Calculated properties

Task: estimate the DFT (r2SCAN) result for GaAl4AsSb4 (space group R3m, rhombohedral) ((0001)-plane biaxial strain: -3%).
Answer: volume 26.9 Å^3/atom

Task: estimate the DFT (r2SCAN) result for GaAl2P3 (space group I-4m2, tetragonal) (0.5 GPa).
Answer: length of lattice vector a 3.859 Å, unit cell dimension c 16.35 Å, crystal density 2.954 g cm⁻³, mean nearest-neighbour distance 2.361 Å, smallest first-neighbour distance of phosphorus 2.360 Å and longest P bond length in the first coordination shell 2.364 Å